Calculated properties

We ran PET-OMat-S (machine-learned potential) on the Hf2TiC3(010) surface [Cmmm, no. 65] (slab thickness = 6.8 Å) and found that its surface energy is 1.73 J/m².
We ran HSE06@PBE on a neutral Si-on-Ge antisite in Ge2SiN4 [I-42d] (28-atom cell) and found that its theoretical widest gap near the Fermi level is 4.141 eV and its theoretical gap between filled and empty levels is 4.141 eV.
When Ga4Al2P5N [C2] is calculated with mBJ, the theoretical band gap is 1.83 eV.
We ran HSE06 on ZnHgSSe [P3m1, no. 156] and found that its theoretical band gap is 1.15 eV.
When substitutional Ba on the Sr site in Sr2TiNbO6 [I4/m, no. 87] (1/6 substitution) is calculated with PBEsol (remark: doubtful: two programs disagree under PBEsol), the substitution energy is 0.03 eV.
We ran RPBE on a neutral Hf monovacancy in HfSiC2 [R3m, no. 160] (28 atoms per supercell) and found that its net spin moment of the cell is 2 μB and its largest spin moment on one atom is 0.605 μB.
We ran PBEsol on Pd2Pt2Si3Ge [Pm] and found that its density is 10.48 g/cm³, its mean distance to the nearest neighbour is 2.440 Å, its lattice constant a is 5.589 Å, its lattice constant b is 3.570 Å, its lattice constant c is 6.031 Å and its β of the conventional cell is 90.09 °.
We ran PBE on a neutral Al-on-Fe antisite in FeAl [Pm-3m, no. 221] (32 atoms per supercell) and found that its density of states within about 0.4 eV of the Fermi level is 0.992 states/eV per atom, its spin polarisation near the Fermi level is -56.19 %, its net spin moment of the cell is 8.665 μB and its largest spin moment on one atom is 1.300 μB.